Simulation summary

Pb3S2Se in No. 15
functional: PET-MAD-S 1.6 (machine-learned potential)
remark: without LO-TO splitting
maximum zone-center phonon frequency (no LO-TO splitting): 209 cm^-1

Pd13Al9 in No. 164, Au_Pd defect (site 1 of 4), 1 in 26
functional: HSE06
substitution energy E_sub: 0.57 eV

LiGaO2 in No. 122, (110) surface plane, 7.9 Å film
functional: HSE06
computed bandgap energy: 4.38 eV
experiment: bulk LiGaO2 (orthorhombic, Pna21): band gap = 5.6 eV

LuPtP in P-6m2
functional: r2SCAN
lattice parameter along the a axis: 4.066 angstrom
lattice parameter c: 3.809 angstrom
D_calc: 12.21 g/cc
mean nearest-neighbour (NN) spacing: 2.573 angstrom
min. internuclear distance: 2.347 angstrom

AgAuTe in C2/m
functional: PBEsol
lattice parameter along the a axis: 7.517 angstrom
b-axis lattice constant: 6.598 angstrom
lattice parameter c: 5.671 angstrom

LaYMn2Al6 in No. 225
functional: PBEsol
polycrystalline longitudinal elastic wave velocity vl: 6.084 km s⁻¹
transverse wave speed cT in a polycrystalline solid: 3.463 km s⁻¹
Debye temperature (elastic): 431.3 K

Nb4B2SnP in No. 187, neutral Sn_i defect, 32-atom cell
functional: PBEsol
DOS near EF (about ±0.4 eV): 0.434 states/eV per atom

Ru2CoNi2Al5 in No. 123, (110) surface plane, 6.2 Å film
functional: r2SCAN
WF: 4.85 eV

Mg2GaAl3O8 in No. 160, neutral Al_Mg defect (4-fold site), 56-atom cell
functional: HSE06
computed widest band gap in the vicinity of the Fermi level: 5.304 eV
computed energy of the lowest unoccupied state relative to the highest occupied state: 0.000 eV

Pb2SeTe in Pmmn, (100) surface, 8.8 Å film
functional: PET-OMat-S (machine-learned potential)
γ_surf: 0.21 J m⁻²

scheelite-type BaWO4 in No. 88, Zr_W defect, 1 in 8
functional: r²SCANh
computed widest band gap in the vicinity of the Fermi level: 4.333 eV
computed energy of the lowest unoccupied state relative to the highest occupied state: 0.000 eV
net spin magnetic moment per cell: 2 μB
max. atomic spin moment ms: 0.457 μB

Ti3VMn4 in No. 123, neutral Mn_V defect, 32-atom cell
functional: optB86b-vdW
remark: doubtful: the average over energy may be far from the value at the Fermi level itself, and can even change the other way
DOS near EF (about ±0.4 eV): 0.982 states/eV per atom

ScAlTa2O8 in No. 65, (100) surface plane, 9.7 Å film
functional: r2SCAN
ionization potential: 6.32 eV

Rb2MoO2S2 in No. 15, (001) surface plane, 4.2 Å film
functional: PBEsol
EA: 2.92 eV

K2AgAuS2 in No. 12, (010) surface plane, 6.3 Å film
functional: PBEsol
EA: 2.67 eV

Pd5Sn2 in No. 72, (010) surface plane, 12.5 Å film
functional: HISS
remark: doubtful
DOS near EF (about ±0.2 eV): 0.350 states/eV per atom

W2ReMoS6Se2, two-dimensional (2D) nanosheet
functional: PBEsol
computed bandgap energy: 0.00 eV

ScInS3, two-dimensional (2D) nanosheet
functional: HSE06
lattice parameter along the a axis: 3.853 angstrom
b-axis lattice constant: 6.512 angstrom
thickness excluding van der Waals radii: 7.413 angstrom

Ga7AlTe4Se4 in No. 156, Si_Ga defect (site 5 of 7), 1 in 21
functional: MS1
remark: doubtful: it includes the strain energy of another functional's geometry
substitution energy E_sub: 1.59 eV

Ba2NH in No. 164, (11-20) surface plane, 7.7 Å film
functional: HSE06
separation of the film's two opposite outermost atomic planes: 6.143 angstrom
min. internuclear distance: 2.474 angstrom

wolframite-type ScNbO4, Te_Nb defect, 1 in 4
functional: TASK
net spin magnetic moment per cell: 1.001 μB
max. atomic spin moment ms: 0.216 μB

Sc5Ir4In in No. 123, (110) surface plane, 8.8 Å film
functional: vdW-DF2
remark: doubtful: it includes the strain energy of another functional's geometry
γ_surf: 1.28 J m⁻²

BiTe2 in No. 12
functional: MACE-MPA-0+D3(BJ) (machine-learned potential)
average volume per atom: 32.8 Å³ per atom

Fr2Na3I5 in No. 12, (010) surface plane, 4.9 Å film
functional: PBEsol
EA: 1.72 eV